Calculated properties

With r²SCAN+rVV10, we obtain for a Cl atom (bonded to Hf, and to C of the surface) of intact adsorbed HfCl4 on clean, symmetrically dimerized (2×1) diamond(100) surface (coverage 0.99 × 10¹⁴ cm⁻²) (remark: a lower magnetic state wasn't used) a chlorine–hafnium bond length of 2.70 Å, a Cl–C bond length to the surface of 1.84 Å and a height along the surface normal, measured from the adsorbate-free slab's topmost heavy atom of 1.8 Å. Calculations on a Cl atom (bonded to Hf of the surface; accepting an H bond from N, accepting an H bond from O) of reacted HCl (split into Cl (on Hf) and H (on O)) on amino-functionalized (001) facet of monoclinic-phase HfO2, carrying 3.8 NH2 bridges and 3.8 OH bridges per nm² (coverage 0.95 × 10¹⁴ cm⁻²) with r²SCAN+rVV10 (remark: the surface is metastable, as it has a lower form; other products may be lower) yield a Cl–Hf bond length to the surface of 2.61 Å, a H···A distance as acceptor A in O–H···A of 2.25 Å, a H···A distance as acceptor A in N–H···A of 2.40 Å and a height along the surface normal, measured from the adsorbate-free slab's topmost heavy atom of 1.2 Å. Calculations on a Cl atom (bonded to Hf, and to 2 Zn of the surface) of intact adsorbed HfCl4 on fluorinated w-ZnO(10-10), 11.9 F nm⁻² (coverage 0.75 × 10¹⁴ cm⁻²) with r²SCAN+rVV10 (remark: the surface is metastable, as it has a lower form; at best metastable, as a reacted form is lower; a bond of the surface opens) yield a chlorine–hafnium bond length of 2.67 Å, a shortest Cl(adsorbate)–Zn(surface) bond length of 2.41 Å, a max. Cl-Zn bond length (adsorbate-substrate) of 2.51 Å and a height along the surface normal, measured from the adsorbate-free slab's topmost heavy atom of 0.4 Å.